With r2SCAN, we obtain for Ni₃CuN (Pm3̄m) a L* of 66, a color coordinate a* of 9, a CIELAB b* (+ yellow, − blue) of 3 and a chroma (C*ab) of 10.

With r2SCAN+U, we obtain for La₂ScTiO₆ (P2₁/c) an absolute value of the nuclear quadrupole coupling constant of scandium of 4.53 MHz, a highest Sc NQR frequency of 0.895 MHz, a main component Vzz of the EFG tensor at Ti of -7.02 ×10²¹ V/m², a (Vxx − Vyy)/Vzz at the Ti site of 0.78, an absolute value of the nuclear quadrupole coupling constant of titanium of 41.9 MHz and a highest Ti NQR frequency of 8.39 MHz.

With r2SCAN+U, we obtain for Ag₂Ni₂F₇ (Fd3̄m) a ΔHf of -1.84 eV per atom.

Calculations on RbUSeS (R3m) with r2SCAN+rVV10 yield a computed band gap with SOC of 0.00 eV.

Calculations on CuZn13 (C2/m) with r2SCAN yield a DOS(EF) of 0.24 per eV per atom.

Calculations on PrMo₂SbO₉ (C2/c) with r2SCAN yield a me* along [101̄] of 2.7 m_0, an electron effective mass at 12° from [101] of 3.7 m_0 and a conduction-band effective mass along b of 4.5 m_0.

With HSE06, we obtain for SrInN (P4/nmm) a computed bandgap of 0.00 eV.

With r2SCAN, we obtain for Mg₂NiPd (Fm3̄m) a ΔHf of -0.38 eV per atom.

Calculations on Y₃Ni₈Ga (R3m) with r2SCAN yield a N_4d(EF) of Y in states/(eV·Y atom) of 0.44, a N_3d(EF) of Ni in states/(eV·Ni atom) of 0.74, a N_4s(EF) of Ga in states/(eV·Ga atom) of 0.055 and a N_4p(EF) of Ga in states/(eV·Ga atom) of 0.61.

Calculations on Li₂PbZrF₈ (I4̄) with r2SCAN yield a number of electrons in occupied 6s states per Pb atom of 1.9, a band center ε_6s − E_VBM of occupied Pb states of -3.83 eV, a number of electrons in occupied 6p states per Pb atom of 0.6, a band center ε_6p − E_VBM of occupied Pb states of -3.54 eV, a number of electrons in occupied 4d states per Zr atom of 1.4 and a band center ε_4d − E_VBM of occupied Zr states of -4.08 eV.

Calculations on NaCo₂TeO₆ (R3) with HSE06 yield a computed Eg^dir of 3.94 eV and a computed band gap with SOC of 3.92 eV.

Calculations on CaMg₂Zn₂In₂ (R3̄m) with r2SCAN yield an unscreened plasma frequency of 4.32 eV, an rms Fermi velocity ⟨v_F²⟩^(1/2) of 7.46 ×10⁵ m/s, a ρ0 × λ of 20.8 ×10⁻¹⁶ Ω m², a plasma frequency along the direction where it is lowest of 3.51 eV, a largest intraband plasma frequency of 4.67 eV and a product of resistivity and electron mean free path along the most favourable axis of 18.6 ×10⁻¹⁶ Ω m².

Calculations on CuSn(NH3)2(OH)6 (P-1) with HSE06 yield a magnitude of the largest Cu magnetic moment within atomic spheres of 0.73 μ_B.

Calculations on Fe₂Co₃ (R3̄m) with r2SCAN yield a real part ε1 of the complex permittivity for 633 nm light of -1.8 and an imaginary part of the dielectric function at 633 nm of 14.

Calculations on Sc₂Mg₂AuHgZn₂ (P4̄m2) with r2SCAN yield an unscreened intraband plasma energy of 4.86 eV, a lowest bare plasma energy over all polarisations of 4.62 eV, a lowest volume plasmon energy Ep of 12.30 eV, a quasi-static Q_LSPR (−ε1/ε2) at 633 nm of 0.24, a solar absorptivity of the opaque material of 40 % and a daylight transmittance of a 10 nm film of 40 %.

With r2SCAN, we obtain for Ti₆Cr₇ (R3̄m) a N_3d(EF) of Ti in states/(eV·Ti atom) of 0.77 and a N_3d(EF) of Cr in states/(eV·Cr atom) of 0.66.

With r2SCAN, we obtain for Sr₂Au₄Zn₂Ga (I4/mmm) a mean Bader charge on strontium atoms of 1.44 e, a mean Bader charge on gold atoms of -0.91 e, a mean Bader charge on zinc atoms of 0.20 e and a mean Bader charge on gallium atoms of 0.35 e.

With r2SCAN, we obtain for Pa₂AsON (P3m1) a number of electrons in occupied 6d states per Pa atom of 2.1, a barycentre of the filled part of the Pa 6d band referenced to the Fermi energy of -4.48 eV, a number of electrons in occupied 5f states per Pa atom of 1.7, a barycentre of the filled part of the Pa 5f band referenced to the Fermi energy of -2.11 eV, a number of electrons in occupied 4s states per As atom of 1.4 and a barycentre of the filled part of the As 4s band referenced to the Fermi energy of -10.93 eV.

Calculations on Ca₂MgIr₄Sn₃ (P4̄m2) with r2SCAN yield an unscreened intraband plasma energy of 3.58 eV, a lowest bare plasma energy over all polarisations of 3.30 eV, a lowest volume plasmon energy Ep of 15.27 eV, a quasi-static Q_LSPR (−ε1/ε2) at 633 nm of 0.18, a solar absorptivity of the opaque material of 42 % and a daylight transmittance of a 10 nm film of 27 %.

Calculations on the 99Ru nuclear gamma resonance (NGR) spectrum of Ru₄RhPt (C2/m) with r2SCAN yield a mean isomer shift δ with respect to metallic ruthenium of -0.07 mm/s.

Calculations on CaSnVO₅ (C2/c) with r2SCAN+U yield a closest V–O contact distance of 1.78 angstrom, a closest Sn–O contact distance of 1.99 angstrom and a closest Ca–O contact distance of 2.27 angstrom.

Calculations on LaAg₂In₃ (Immm) with r2SCAN yield an average QTAIM atomic volume of La of 23.8 Å^3, an average QTAIM atomic volume of Ag of 23.4 Å^3 and an average QTAIM atomic volume of In of 25.3 Å^3.

With r2SCAN + SOC, we obtain for Co₂ZnIn (Pmmm) an orbital magnetic moment of cobalt with spins along the a axis of 0.071 μ_B and a m_orb(Co) for M ∥ c of 0.070 μ_B.

Calculations on Sc₆Co₅Ru (Immm) with r2SCAN yield a 11 component of the elastic stiffness tensor in Voigt notation of 190 GPa, a 12 component of the elastic stiffness tensor in Voigt notation of 52.1 GPa, a 13 component of the elastic stiffness tensor in Voigt notation of 75.8 GPa, a 22 component of the elastic stiffness tensor in Voigt notation of 206 GPa, a 23 component of the elastic stiffness tensor in Voigt notation of 51.2 GPa and a 33 component of the elastic stiffness tensor in Voigt notation of 190 GPa.

Calculations on Sr₂Pd₆As (C2/m) with r2SCAN yield a number of electrons in occupied 4d states per Pd atom of 9.4, a barycentre of the filled part of the Pd 4d band referenced to the Fermi energy of -2.75 eV, a number of electrons in occupied 4s states per As atom of 1.6, a barycentre of the filled part of the As 4s band referenced to the Fermi energy of -11.97 eV, a number of electrons in occupied 4p states per As atom of 3.6 and a barycentre of the filled part of the As 4p band referenced to the Fermi energy of -4.44 eV.

Calculations on Sc2PdZn (Fm-3m) with r2SCAN yield a wavelength of the dip in reflectivity of 530 nm and a reflectivity at the dip wavelength of 27 %.

With r2SCAN shifted to the HSE06 gap, we obtain for lithium hexafluorostannate (P3̄1m) an E_onset (direct absorption, α = 1/μm) of 7.88 eV, a computed optical absorption onset relative to Eg of 0.04 eV, an E_onset (direct absorption, α = 10/μm) of 8.17 eV, a coefficient of direct absorption for 589 nm light of 0.00 per μm and an ideal PCE at 0.5 μm absorber thickness (direct transitions only) of 0.0 %.

Calculations on lanthanum monoiodide (P6₃/mmc) with r2SCAN+rVV10 yield a modulus of elasticity in shear of 34.2 GPa, a modulus of elasticity of 82.9 GPa, a ν of 0.21, a crystallographic density Dx of 6.73 g cm⁻³, a B of 47.9 GPa and a universal anisotropy of 0.41.

Calculations on InIrO₄ (I4₁md) with r2SCAN yield an avg. spin mag. moment per Ir (own + induced) of 1.32 μ_B.

With r2SCAN, we obtain for MgAu₂Sn (Cmcm) a N_5d(EF) of Au in states/(eV·Au atom) of 0.079, a N_5s(EF) of Sn in states/(eV·Sn atom) of 0.088 and a N_5p(EF) of Sn in states/(eV·Sn atom) of 0.47.

With r2SCAN shifted to the HSE06 gap, we obtain for AgVOF₄ (P2₁/c) an E_onset (direct absorption, α = 1/μm) of 3.32 eV, a computed optical absorption onset relative to Eg of 0.02 eV, an E_onset (direct absorption, α = 10/μm) of 3.48 eV, a coefficient of direct absorption for 589 nm light of 0.00 per μm and an ideal PCE at 0.5 μm absorber thickness (direct transitions only) of 2.1 %.

Calculations on PdClF₃ (P1) with r2SCAN+rVV10 yield a DOS(EF) of 0.27 per eV per atom.